Calculated properties

Compound	System	Theory	Remark	Areal density of contacts between zirconium in the film and molybdenum in the electrode [per nm²]	Shortest distance from a film zirconium atom to an electrode molybdenum atom [angstrom]	Average Zr(film)–Mo(electrode) contact distance [angstrom]
a shorted capacitor of polar (Pca21) Hf0.5Zr0.5O2 (001) between Mo(110) electrodes	8 cation planes thick, ordered alloy, bcc Mo strained to fit the film, abrupt single-domain model, polarization counted from cubic fluorite, with Ta in place of all the outermost cations and 1/2 O added for each outermost cation at its top interface, polarized toward the top interface, at the interface that the polarization points away from	r2SCAN+rVV10	not checked against measurements	13.9	2.94	3.40